bare Cu(110), surface Cu atom (bonded to 7 Cu, and to Si of the adsorbate; level with the adsorbate-free surface's top heavy atom) beside the adsorbed product of the step SiH4 → SiH3* + H*, coverage 0.93 per nm² by r²SCAN on r²SCAN+rVV10 geometries (remark: the product may have lower forms) → ground-state partial charge on Cu from Bader analysis 0.01 e, Bader charge of Cu with the core hole (hole charge included) 0.46 e
Au1 Cu3 [Pm-3m], L1₂-ordered by r2SCAN → net Bader charge of Cu on the site with 4 Au and 8 Cu nearest neighbors 0.19 e, q_Bader(Au), 12-fold Cu-coordinated site -0.57 e
nickel disilicide (NiSi2) [Fm-3m], Cu_i diffusion by r2SCAN → net Bader charge of the Cu atom in the transition state -0.17 e, magnetic moment of Cu at the transition state 0 μ_B, defect relaxation volume in the saddle-point configuration 14.7 Å^3, shortest Cu-Si interatomic distance at the saddle point 2.23 Å, shortest Cu-Ni interatomic distance at the saddle point 2.38 Å